{"formula": "SrZrGe₂O₇", "sg": "C2, #5", "xc": "DFT (r2SCAN)", "electronic permittivity": 3.43, "ionic permittivity": 9.29, "refractive index": 1.85, "birefringence": 0.044, "reflectance below the gap": 0.089, "electronic polarisability [Å³ per formula unit]": 16.4}
{"formula": "Sr₃(AsO₄)₂", "sg": "R-3m, #166", "xc": "DFT (r2SCAN)", "remark": "has imaginary modes", "electronic permittivity": 3.15, "refractive index": 1.78, "birefringence": 0.017, "reflectance below the gap": 0.078, "electronic polarisability [Å³ per formula unit]": 18.0, "highest polar longitudinal frequency [cm-1]": 934}
{"formula": "(H₃O)₂ZrF₆", "sg": "C2/c, #15", "xc": "hybrid DFT (HSE06)", "electronic permittivity": 2.18, "refractive index": 1.48, "birefringence": 0.051, "reflectance below the gap": 0.037, "electronic polarisability [Å³ per formula unit]": 9.10}
{"formula": "PbTi2O6", "sg": "C2/m", "xc": "hybrid DFT (HSE06)", "electronic permittivity": 5.73, "refractive index": 2.39, "birefringence": 0.163, "reflectance below the gap": 0.169, "electronic polarisability [Å³ per formula unit]": 15.8}
{"formula": "Bi4As2S3", "sg": "P-3m1", "xc": "r2SCAN and r2SCAN+rVV10", "remark": "has imaginary modes", "electronic permittivity": 25.7, "refractive index": 5.07, "birefringence": 1.717, "reflectance below the gap": 0.450, "electronic polarisability [Å³ per formula unit]": 50.5, "highest polar longitudinal frequency [cm-1]": 242}
{"formula": "BaYCuTe₃", "sg": "Cmcm, #63", "xc": "hybrid DFT (HSE06)", "electronic permittivity": 7.60, "refractive index": 2.76, "birefringence": 0.158, "reflectance below the gap": 0.219, "electronic polarisability [Å³ per formula unit]": 30.4}
{"formula": "BiSbTe₂S", "sg": "R3m, #160", "xc": "r2SCAN and r2SCAN+rVV10", "electronic permittivity": 20.5, "ionic permittivity": 64.3, "refractive index": 4.53, "birefringence": 1.142, "reflectance below the gap": 0.407, "electronic polarisability [Å³ per formula unit]": 32.0}
{"formula": "Ta₂O₅", "sg": "Cmcm, #63", "xc": "DFT (r2SCAN)", "electronic permittivity": 4.09, "ionic permittivity": 10.7, "refractive index": 2.02, "birefringence": 0.051, "reflectance below the gap": 0.114, "electronic polarisability [Å³ per formula unit]": 11.9, "lab value": "Ta2O5 (phase not stated): electronic permittivity = 4.84 (refractive index squared), refractive index = 2.28 (at 400 nm)"}
{"formula": "KGaH₂", "sg": "Cmcm, #63", "xc": "hybrid DFT (HSE06)", "electronic permittivity": 4.92, "refractive index": 2.22, "birefringence": 1.016, "reflectance below the gap": 0.143, "electronic polarisability [Å³ per formula unit]": 9.73}
{"formula": "Zr₂Ni₂GaBi", "sg": "I-42d, #122", "xc": "DFT (r2SCAN)", "electronic permittivity": 20.5, "ionic permittivity": 5.64, "refractive index": 4.53, "birefringence": 0.008, "reflectance below the gap": 0.407, "electronic polarisability [Å³ per formula unit]": 23.1}
{"formula": "Tl2Fe(SO4)2·6H2O", "sg": "P21/c", "xc": "r2SCAN+U and HSE06", "electronic permittivity": 2.54, "ionic permittivity": 5.97, "refractive index": 1.59, "birefringence": 0.022, "reflectance below the gap": 0.052, "electronic polarisability [Å³ per formula unit]": 27.7, "lab value": "refractive index = 1.6162 (at 589 nm, greatest principal value), size of the birefringence = 0.0233 (monoclinic Tutton's salt, single crystal, at 589 nm)"}
{"formula": "KAlSiO₄", "sg": "P31c, #159", "xc": "hybrid DFT (HSE06)", "electronic permittivity": 2.31, "refractive index": 1.52, "birefringence": 0.003, "reflectance below the gap": 0.043, "electronic polarisability [Å³ per formula unit]": 7.32, "lab value": "KAlSiO4 (kaliophilite): refractive index = 1.532 (at 589 nm); KAlSiO4 (kalsilite, P63): size of the birefringence = 0.005 (at 589 nm)"}